Simulation summary

PBEsol gives a neutral nitrogen vacancy defect in calcium nitride bromide [R3̄m] (28-atom cell) a theoretical ε(lowest unoccupied) − ε(highest occupied) of 0.000 eV.
mBEEF predicts that La₂CuZn₄Al₃ [P4̄m2] has a DOS within ~0.4 eV of EF of 0.474 states/eV per atom.
PBEsol predicts that PdRhRu₁₂ [P2/m] has an E_f of 0.11 eV per atom.
r²SCAN gives a neutral Ru vacancy in Ba3LaRu2O9 [P63/mmc] (30-atom cell, from the pure elements) (remark: doubtful) an E_f of 6.69 eV.
PBEsol predicts that a zirconium atom occupying a niobium lattice site (site 6 of 6) in Nb₁₄PtSn [Cmmm] (3.57% Zr) has a DOS within ~0.4 eV of EF of 0.997 states/eV per atom.
MACE-MPA-0 (machine-learned potential) gives VPd₁₁ [Cmmm] (remark: without LO-TO splitting) a highest Γ-point phonon frequency of 203 1/cm.
r2SCAN+D3(BJ) predicts that Mo substituting for Sc (site 1 of 2) in Sc2S3 [Fddd] (1 in 16) (remark: doubtful: it includes the strain energy of another functional's geometry) has an energy of substitution of 4.07 eV.
PBEsol predicts that samarium oxysulfide [P3̄m1] has a DOS within ~0.4 eV of EF of 2.766 states/eV per atom, a spin polarisation near the Fermi level of 100 % and a largest local spin magnetic moment μ_spin of 5.046 Bohr magnetons.
HSE06 predicts that a (110) film of Ta3Cr (about 9 Å thick) has a work function Φ of 4.77 eV.
r2SCAN+D3(BJ)-ATM gives HfSnPtSe₆ [Cm] (remark: doubtful) a me* of 1.05 m_e.
r2SCAN+rVV10 gives MnPtSe₄ [C2/m] (remark: not the ground state) an E_f of -0.55 eV per atom.
HSE06 predicts that a neutral zinc vacancy defect (site 7 of 7) in ordered Hg₀.₁₂₅Zn₀.₈₇₅Se₀.₁₂₅Te₀.₈₇₅ [Pm] (32-atom cell) has a theoretical widest DOS gap near the Fermi level EF of 1.366 eV and a theoretical ε(lowest unoccupied) − ε(highest occupied) of 0.000 eV.
WC gives K₂ScInO₄ [P2/m] a theoretical widest DOS gap near the Fermi level EF of 2.885 eV and a theoretical ε(lowest unoccupied) − ε(highest occupied) of 2.885 eV.
optB88-vdW predicts that a 2D sheet of Hf₃PtS₈ [P2/m] (1 layer) has an E_vac − E_CBM of 5.30 eV.
PBEsol predicts that Sc₂BiSe (101̄0) [R3̄m] (6.9 Å film) has a theoretical Eg of 0.00 eV.
PET-OMat-S (machine-learned potential) gives a cadmium atom occupying a nickel lattice site in FePt₂Ni [P4/mmm] (1 in 8) an energy of substitution of 0.52 eV.
r²SCAN gives the (100) surface of MgLaSn [I4/mmm] (9.1 Å film) a work function Φ of 3.42 eV.
r2SCAN+rVV10 gives the (100) surface of Ca2Ni2GaC [Immm] (6.0 Å film) (remark: doubtful) a DOS within ~0.2 eV of EF of 0.475 states/eV per atom.
HSE06+D3(BJ) predicts that a 2D sheet of IrNiSe₄ [C2/m] (3 layers) has a theoretical Eg of 0.00 eV.
mTASK gives a platinum atom occupying a cobalt lattice site in Ru₂IrCo [P6̄m2] (25% Pt) a DOS within ~0.4 eV of EF of 0.942 states/eV per atom, a spin polarisation near the Fermi level of 1.69 % and a largest local spin magnetic moment μ_spin of 2.021 Bohr magnetons.
r2SCAN+SOC gives Sr₂Pt₂Sn (010) [C2/c] (8.9 Å film) a DOS within ~0.2 eV of EF of 0.483 states/eV per atom.
PBEsol gives a (001)-cut slab of Ni₄S (about 10 Å thick, with Mn for the outermost Ni) a DOS within ~0.2 eV of EF of 0.784 states/eV per atom, a spin polarisation near the Fermi level of -8.69 % and a largest local spin magnetic moment μ_spin of 3.475 Bohr magnetons.
r²SCAN gives the neutral nitrogen interstitial in Sr₅Ge₂Si [I4/mcm] (32-atom cell) a DOS within ~0.4 eV of EF of 0.572 states/eV per atom.
HSEsol predicts that Ni₅Ge (110) [Cmme] (6.0 Å film) has a theoretical Eg of 0.00 eV.
HSE12s gives TiTaW (112̄0) [P3m1] (4.5 Å film) a work function Φ of 4.63 eV.
HISS predicts that the (100) surface of Hf4Fe [I4/m] (11.5 Å film) (remark: doubtful: it includes the strain energy of another functional's geometry) has a surface formation energy of 2.25 J m-2.
r2SCAN+SOC predicts that the neutral boron self-interstitial in T2-Ta₅B₂Si [I4/mcm] (32-atom cell, from the pure elements) (remark: doubtful: it includes the strain energy of another functional's geometry) has an E_f of 2.08 eV.
r²SCAN gives the neutral hydrogen interstitial in LaCoC [P4₂/mmc] (24-atom cell, from the pure elements) an E_f of -0.57 eV.
LDA gives a hafnium atom occupying a molybdenum lattice site in D019 MoCo₃ (1 in 6) a DOS within ~0.4 eV of EF of 1.013 states/eV per atom, a total spin magnetic moment of the cell of 0.006 Bohr magnetons and a largest local spin magnetic moment μ_spin of 0.001 Bohr magnetons.
PBEsol predicts that a neutral oxygen vacancy defect (site 6 of 8) in HfSn₃O₈ [Cm] (36-atom cell, from the pure elements) has an E_f of 3.94 eV.
r2SCAN+SOC gives neutral antisite magnesium on the yttrium sublattice in Mg₂YSnN [P4/mmm] (30-atom cell, from the pure elements) (remark: doubtful: it includes the strain energy of another functional's geometry) an E_f of 2.12 eV.
optPBE-vdW gives HfRh₂Al₅ (100) [I4/mmm] (10.1 Å film) a work function Φ of 4.68 eV.